According to r2SCAN+rVV10, Im-3m W(110) on P63/mmc Zr2N2S(0001) has a shortest interatomic distance across the interface of 2.04 Å and an interface dipole Δ of 0.84 eV.